DFT results

At the DFT-r2SCAN level, orthorhombic BaCuO$_2$ (space group Cmcm) shows an average self-force constant of Ba of 86 N/m, an average self-force constant of Cu of 242 N/m and an average self-force constant of O of 127 N/m. According to DFT-r2SCAN, hexagonal K$_3$SmGa$_3$B$_{12}$S$_{12}$I (space group P6$_3$22) has an average self-force constant of K of 15 N/m, an average self-force constant of Sm of 110 N/m, an average self-force constant of Ga of 191 N/m, an average self-force constant of B of 369 N/m, an average self-force constant of S of 181 N/m and an average self-force constant of I of 18 N/m. According to DFT-r2SCAN, tetragonal BaHo$_2$PdO$_5$ (space group P4/mbm) has an average self-force constant of Ba of 98 N/m, an average self-force constant of Ho of 220 N/m, an average self-force constant of Pd of 406 N/m and an average self-force constant of O of 173 N/m. At the DFT-r2SCAN level, Sr3La(CN2)2F5 (space group Cm) shows an average self-force constant of Sr of 121 N/m, an average self-force constant of La of 196 N/m, an average self-force constant of C of 865 N/m, an average self-force constant of N of 479 N/m and an average self-force constant of F of 82 N/m. At the DFT-r2SCAN level, monoclinic MnIn$_2$Zr$_2$S$_6$ (space group C2/m) shows an average self-force constant of Mn of 54 N/m, an average self-force constant of In of 19 N/m, an average self-force constant of Zr of 152 N/m and an average self-force constant of S of 100 N/m. At the DFT-r2SCAN level, tetragonal ordered BeSe$_{0.5}$S$_{0.5}$ (space group I-42d) shows an average self-force constant of Be of 137 N/m, an average self-force constant of Se of 184 N/m and an average self-force constant of S of 187 N/m. According to DFT-r2SCAN, rhombohedral MnCN$_2$ (space group R-3m) has an average self-force constant of Mn of 114 N/m, an average self-force constant of C of 852 N/m and an average self-force constant of N of 474 N/m. According to r²SCAN+U, orthorhombic Ba$_4$CoNbO$_8$ (space group Cmmm) has an average self-force constant of Ba of 110 N/m, an average self-force constant of Co of 204 N/m, an average self-force constant of Nb of 445 N/m and an average self-force constant of O of 141 N/m.